Calculated properties

With r2SCAN, we obtain for Be₃SiS₅ (10-10) (space group P6₃mc, hexagonal) a surface energy per unit area of 0.09 J/m².
With r2SCAN+U+rVV10, we obtain for the (10-10) surface of CuZnVO4 (space group R3) a surface energy per unit area of 0.91 J/m².
Calculations on Co₅SiB₂ (102) (space group I4/mcm, tetragonal) with r2SCAN yield a surface energy per unit area of 2.31 J/m².
Calculations on the (001) surface of ReMn2AlC (space group P4/mmm) with r2SCAN yield a surface energy per unit area of 2.29 J/m².